According to PBEsol, a sheet of niobium disulfide (NbS2) has a lattice constant a of 3.300 Å, a mean distance to the nearest neighbour of 2.460 Å and a height between the outermost atoms of 3.113 Å.

At the PBEsol level, the cadmium mercury telluride Cd2HgTe3 in I-4m2, #119 shows a lattice constant a of 4.602 Å, a lattice constant c of 19.48 Å, a density of 6.505 g/cm³ and a mean distance to the nearest neighbour of 2.814 Å.